Computed values

cubic PbZrO3 in Pm-3m, started as Pmmm by GGA-PBE => energy relative to the Pm-3m phase 0.00 meV/atom
SrSnO3 (strontium tin oxide) in P4/mbm by MACE-MPA-0 (machine-learned potential) => energy relative to the Pm-3m phase -28.48 meV/atom